First-principles data

compound  symmetry  case  theory  remark  result
alpha-tin  Fd-3m, #227  zinc at a substitutional site, 1 of 32 replaced  HISS  doubtful  density of states within about 0.4 eV of the Fermi energy 0.214 states/eV per atom
ScY4Se4  I4/m, #87  -  HSE06 hybrid DFT  doubtful: it includes the strain energy of another functional's geometry  ΔEf -1.7 eV/atom
Ru2LaSrGe2  P4mm, #99  substitutional hafnium on the lanthanum site, 1 of 4 replaced  BEEF-vdW  -  energy of substitution 1.0 eV
GaIn2Te2Se  I4mm, #107  neutral tellurium vacancy (next to 4 Ga and 2 In), 30 atoms per supercell  DFT (PBEsol)  -  density of states within about 0.4 eV of the Fermi energy 0.334 states/eV per atom
TaZr2Si2  P4/mbm, #127  -  LAK  -  ΔEf -0.8 eV/atom
HgCd5Se4Te2  P3m1, #156  neutral tellurium vacancy (next to 4 Cd), 36-atom cell, chemical potentials of the pure elements  MACE-MPA-0 (machine-learned potential)  -  formation energy 2.4 eV
CuPt  I41/amd, #141  -  WC  -  density of states within about 0.2 eV of the Fermi energy 0.878 states/eV per atom; mean magnitude of the group velocity on the Fermi surface 2.575 10⁵ m/s
Al5NiSc3  P31m, #157  neutral scandium antisite on the aluminum site (6-fold site), 27-atom cell, chemical potentials of the pure elements  SevenNet-0 (machine-learned potential)  -  formation energy 0.7 eV
Sr2SnF8  C2/m  Sb substituting for Sn, 1 in 4  SOGGA11  -  total spin magnetic moment of the cell 1 Bohr magnetons; max. atomic spin moment ms 0.294 Bohr magnetons
Sn2CdMgK4(11-20)  P-6m2, #187  7.8 Å thick  HSE06 hybrid DFT  -  electron affinity χ 2.6 eV
Ti6GaC  R-3  N substituting for C, 1 in 4  r2SCAN meta-GGA  -  energy of substitution -2.2 eV
Zn2CdMgS4  I-42m, #121  substitutional copper on the zinc site, 1 of 8 replaced  r²SCAN+D3(BJ)-ATM  -  energy of substitution 2.1 eV